Simulation summary

* rhombohedral Sc-Hf-Al compound Sc4HfAl2 (R-3m, no. 166), (10-11) surface plane, 8.2 Å thick layer: r²SCAN+SOC calculated band gap 0.0 eV
* cubic chromium tin sulfide Cr4SnS8 (F-43m, no. 216), (001) surface plane, 10.0 Å thick layer: HSE06 calculated band gap 0.8 eV
* Zr3Rh2AuAl3 (P-62m), (10-10) surface, 6.3 Å film: GGA-PBEsol calculated band gap 0.0 eV
* tetragonal Y2Sc2CSb2 (I4/mmm, no. 139), (100) surface plane, 6.7 Å thick layer: HSE06 calculated band gap 0.0 eV